According to PBEsol, an As dopant on an Al site (As_Al) (11-fold site) in δ-Al3Ni2 (1 in 18) has an electronic DOS in a window of about ±0.4 eV centered on the Fermi energy of 0.275 states/eV per atom.

According to r2SCAN, tetragonal Y5ScCu4 (P4/mmm, #123) has an electronic DOS in a window of about ±0.4 eV centered on the Fermi energy of 0.887 states/eV per atom.

At the r²SCAN+SOC level, a Sn dopant on a Si site (Sn_Si) in hexagonal LaPdSi (P63/mmc, #194) (1 in 8) shows an electronic DOS in a window of about ±0.4 eV centered on the Fermi energy of 0.715 states/eV per atom.

According to BEEF-vdW, a neutral Ge antisite on the Si site (Ge_Si) (site 8 of 8) in monoclinic Si2CGe (Cm, #8) (48-atom cell) has an electronic DOS in a window of about ±0.4 eV centered on the Fermi energy of 0.161 states/eV per atom.

At the PBEsol level, a neutral Zn antisite on the Zr site (Zn_Zr) in orthorhombic Zr2Zn3Al3 (Pmmm, #47) (32-atom cell) shows an electronic DOS in a window of about ±0.4 eV centered on the Fermi energy of 0.342 states/eV per atom.

At the LDA level, a neutral vacant Ga site (Va_Ga) (site 2 of 4) in triclinic ordered Ga0.7Al0.3 (P-1, #2) (30-atom cell) shows an electronic DOS in a window of about ±0.4 eV centered on the Fermi energy of 0.396 states/eV per atom.

According to r2SCAN, tetragonal Ti2Co3Al (P4/mmm, #123) has an electronic DOS in a window of about ±0.4 eV centered on the Fermi energy of 0.416 states/eV per atom, a DOS spin polarization near EF of 71.17 % and a highest spin magnetic moment among all atomic sites of 1.337 Bohr magnetons.

According to PBEsol, Pd substituting for Ag in Cr2AgSe4 (I41/amd) (1 in 4) has an electronic DOS in a window of about ±0.4 eV centered on the Fermi energy of 0.429 states/eV per atom, a DOS spin polarization near EF of 53.15 %, a total magnetic moment per cell of 20.64 Bohr magnetons and a highest spin magnetic moment among all atomic sites of 2.796 Bohr magnetons.

According to PBEsol, a neutral interstitial Cu atom (Cu_i) in alpha-WP2 (36-atom cell) (remark: doubtful: the average over energy may be far from the value at the Fermi level itself, and can even change the other way) has an electronic DOS in a window of about ±0.4 eV centered on the Fermi energy of 0.286 states/eV per atom.

At the BEEF-vdW level, Mn3RuIn4Sn4 (P4) shows an electronic DOS in a window of about ±0.4 eV centered on the Fermi energy of 0.569 states/eV per atom, a DOS spin polarization near EF of -19.86 % and a highest spin magnetic moment among all atomic sites of 2.920 Bohr magnetons.

At the rMS-RPBEl level, Sn substituting for As (7-fold site) in Sc3As2 (Pnma) (1 in 16) shows an electronic DOS in a window of about ±0.4 eV centered on the Fermi energy of 0.741 states/eV per atom.

According to revTPSS, tetragonal Ni5AlSe2 (I4/mmm, #139) has an electronic DOS in a window of about ±0.4 eV centered on the Fermi energy of 0.536 states/eV per atom.